PW6B95-D3(BJ)//ωB97X-D3(BJ) gives the gas-phase ligand exchange Pt(MeCp)(CH3)3 + AlH3 → PtH(MeCp)(CH3)2 + AlH2(CH3) (remark: not checked against measurements; a run didn't converge) an enthalpy of the singlet transition state for step 2 of 2 relative to the separated reactants at 298 K of -29.4 kJ/mol.